Simulation summary

1. Zr3In2Al in P4/mmm: LDA+SOC density of states within about 0.2 eV of the Fermi energy 0.792 states/eV per atom
2. In3PS3 in Cm: HSE E_form -0.55 eV/atom